At the r²SCAN level, Au₄In₂Sn (space group R-3m, No. 166) shows an Au–In nearest-neighbor distance of 2.79 angstrom and an Au–Sn nearest-neighbor distance of 2.84 angstrom.
According to r²SCAN, Ba3Ga3Si (space group Imm2) has a Ga–Si nearest-neighbor distance of 2.49 angstrom, a smallest gallium–gallium separation d_min of 2.56 angstrom, a Ba–Ga nearest-neighbor distance of 3.49 angstrom and a Ba–Si nearest-neighbor distance of 3.49 angstrom.